First-principles data

[DFT (r2SCAN)] cubic CuRh2Se4 (copper rhodium selenide) (space group Fd-3m): volume = 20 Å³/atom